First-principles data

orthorhombic InMgS4Y (space group Imma, no. 74) | r2SCAN + spin-orbit coupling (remark: The undoped crystal's own electrons and holes change the coefficient by 10 μV/K or more up to 10¹⁸ per cm³ at 900 K, and the second set's often at heavier doping and lower temperature too. Those values hang on the gap, and on giving electrons and holes the same relaxation time. r2SCAN usually makes a gap too narrow. HSE06 gives these bands a gap of 1.69 eV) | undoped electrical conductivity over relaxation time at 600 K 5.8e-05 ×10¹⁸ per Ω m s | undoped electrical conductivity over relaxation time at 900 K 0.0051 ×10¹⁸ per Ω m s
tetragonal ordered Sr0.8Ca0.2Te (space group I4/mmm, no. 139) | r2SCAN + spin-orbit coupling | a-axis electrical conductivity per relaxation time σ/τ of the undoped material at 900 K 0.00011 ×10¹⁸ per Ω m s | relaxation-time-normalized electrical conductivity of the undoped crystal parallel to the c axis at 900 K 9.3e-05 ×10¹⁸ per Ω m s